DFT results

| compound | system | functional | remark | result |
|---|---|---|---|---|
| NH2/NH-terminated β-Si3N4(0001) (6.0 and 6.0 nm⁻², respectively) | reaction N-H* + SiH2I2 → N-SiHI2* + H2 (first ligand exchange), A_cell = 1.50 nm² | HSE06-D3(BJ)//r²SCAN+rVV10 with a ωB97M-V cluster correction | not checked against measurements | adsorption energy before reaction (negative if bound) -0.81 eV; reaction energy (from the separated reactants to the separated products) -1.22 eV; reaction energy (from the separated reactants to the adsorbed products, before desorption) -1.29 eV; desorption energy of the gaseous product 0.07 eV |
| clean Ru(0001) | reaction RuO4 → RuO3* + O* at a full inhibitor layer of HCOOH (bound by HCOOH → CHO2* + ½ H2; 7.6 per nm²), less one molecule per cell,, 1.57 nm² supercell, gas pressure 10 Pa | transition-state theory on rev-vdW-DF2//r²SCAN+rVV10 | not checked against measurements; its electronic state is in doubt; the inhibitors move aside, over an unknown barrier; with estimated vibrations | Arrhenius activation energy of the reaction from the adsorbed state (250 °C) 1.06 eV; log10 of the rate constant of the reaction from the adsorbed state in s⁻¹ (250 °C) 3.0; log10 of the reverse rate constant in s⁻¹ (250 °C) 7.3; log10 of the forward rate per site in s⁻¹, ignoring the reverse reaction (250 °C) 3.0 |
| AlN (aluminum nitride) | point defect Zn_i, defect charge of +2 | DFT (PBEsol) | - | on-site force constant of Zn (softest direction) 9.0 eV/Å²; on-site force constant of Zn (intermediate direction) 9.3 eV/Å²; on-site force constant of Zn (stiffest direction) 22.1 eV/Å² |
| gas-phase dissociation TaMe4⁻ → TaMe3 + CH3⁻ | - | ωB97M-V//ωB97X-D3(BJ) | not checked against measurements; a ground state's spin is unsure; spin-contaminated | dissociation energy at 0 K 3.19 eV |